Simulation summary

r²SCAN+D3(BJ) gives monoclinic Mo5S3Se7 (#8) (remark: doubtful) an electron effective mass m* of 0.64 m0.